Simulation summary

SiO2 in P1, Fe substituting for Si (site 4 of 4), 1 in 8 by HSE (remark: doubtful) → computed largest E_g near the Fermi energy 2.440 eV [expt.: undoped SiO2 (amorphous, fused silica): band gap = 9.0 eV (298 K)]
rhombohedral Ba2LaTaO6 in R-3 by HISS → computed largest E_g near the Fermi energy 5.929 eV, computed energy gap between occupied and unoccupied states 5.929 eV
monoclinic Cs4AsP5 in Cm by vdW-DF3-opt1 → average electron effective mass 0.55 m_0
monoclinic Hf2S2SeTe in Pm by rev-vdW-DF2 → average volume per atom 25 Å³ per atom
rhombohedral Hf2WAl3 in R-3m by HISS → B_0 161 GPa
tetragonal TaNi8 in I4/mmm, Au at the Ni position (next to 11 Ni and 1 Ta), 1 in 24 by r²SCAN → energy of substitution 0.5 eV
orthorhombic FeGeOS(010) in P212121, 7.2 Å film by r²SCAN (remark: doubtful) → work function Φ 4.8 eV
hexagonal Mg3Y3PdCu2 in P-62m by SevenNet-0 (machine-learned potential) → Voigt–Reuss–Hill shear modulus 11.45 GPa, aggregate Young's modulus Y (VRH) 32.30 GPa, C11 71.99 GPa, C12 49.40 GPa, C13 57.76 GPa, C33 68.03 GPa
tetragonal Ti3MnPd4(110) in P4/mmm, 4.4 Å film by r²SCAN (remark: doubtful) → work function Φ 4.2 eV
Heusler Co2MnGa in Fm-3m, Ti substituting for Ga, 1 in 8 by rVV10 → density of states within about 0.4 eV of the Fermi energy 0.679 states/eV per atom, spin polarization near E_F 56.13 %, total spin moment m_s of the cell 33.17 Bohr magnetons, maximum spin magnetic moment on a single atom 2.761 Bohr magnetons
Ge3Te4 in R-3m, sheet, 1 layer by BEEF-vdW → work function Φ 5.1 eV
trigonal KCrS2 in P-3m1 by TPSS → magnetization M 0.8 μB/atom
tetragonal Rb2NiCl5(100) in I4mm, 10.5 Å film by r2SCAN+rVV10 → maximum spin magnetic moment on a single atom 0.882 Bohr magnetons
tetragonal Nb2Ir9Rh in P4/mmm, Au at the Rh position, 1 in 4 by HSE → density of states within about 0.4 eV of the Fermi energy 0.522 states/eV per atom
trigonal Ga2Al2NP3(11-20) in P3m1, 5.5 Å film by SCAN+rVV10 (remark: doubtful: it includes the strain energy of another functional's geometry) → surface formation energy 0.9 J/m2
rhombohedral NaAl11N12 in R3, far pair by HSE → computed largest E_g near the Fermi energy 2.625 eV, computed energy gap between occupied and unoccupied states 1.123 eV, maximum spin magnetic moment on a single atom 0.529 Bohr magnetons
triclinic CdGe2O5 in P-1, Cu at the Cd position, 1 in 4 by GGA-PBEsol → energy of substitution 1.9 eV
monoclinic Al3N2P in Cm, neutral missing N atom (site 4 of 4), 36-atom cell by DFT-LDA (remark: doubtful: the moment doesn't fit the electron count, so bands are partly filled on this k-mesh) → total spin moment m_s of the cell 0.850 Bohr magnetons, maximum spin magnetic moment on a single atom 0.065 Bohr magnetons
tetragonal Sr2FeO3F in I4mm by PBEsol+DMFT → maximum long-time d-shell magnetic moment in the paramagnetic phase 4.649 Bohr magnetons, largest instantaneous d-shell moment m_inst 4.680 Bohr magnetons
Hf3Ti2C2N3 in Imm2, (010) surface, 6.7 Å film by DFT-LDA → work function Φ 3.1 eV
hexagonal ZrNbW2N4 in P-6m2 by r²SCAN → heat of formation -0.8 eV/atom
tetragonal Ca5Ag4Zn(101) in P4/mmm, 7.2 Å film by GGA-PBEsol → surface formation energy 0.8 J/m2
hexagonal SrHOI in P63mc, neutral native I interstitial, 32-atom cell by r²SCAN → total spin moment m_s of the cell 1 Bohr magnetons, maximum spin magnetic moment on a single atom 0.348 Bohr magnetons
trigonal Sc6PdSi2 in P31m, As at the Si position, 1 in 6 by r²SCAN (remark: doubtful: the cells may differ in a second way, such as a distortion that only some of them made, so their differences needn't come from the stated change) → energy of substitution -1.4 eV
cubic LaOH(110) in F-43m, 6.0 Å film by HSE12s → VBM depth below vacuum 4.9 eV
rhombohedral Sr2RhZn in R3m, neutral missing Zn atom, 28-atom cell by MS-B86bl → density of states within about 0.4 eV of the Fermi energy 0.583 states/eV per atom
triclinic Ba2NiTe4O10Cl2 in P-1, neutral missing Te atom (3-fold site), 38-atom cell by r²SCAN (remark: doubtful) → computed largest E_g near the Fermi energy 1.080 eV
Zr12AlGaO2 in R-3 by r²SCAN → average volume per atom 20 Å³ per atom
L-Mg2NF(110), 8.9 Å film by HSE → EA 2.7 eV
ilmenite-type ZnSiO3 in R-3, Bi at the Zn position, 1 in 8 by LAK (remark: doubtful: it includes the strain energy of another functional's geometry) → energy of substitution 5.7 eV
orthorhombic ZnTiO3(010) in Cmc21, 13.7 Å film by OFR2 (remark: doubtful: it includes the strain energy of another functional's geometry) → surface formation energy 0.6 J/m2
monoclinic Y6CSe3S2 in C2/m by r²SCAN → average volume per atom 22 Å³ per atom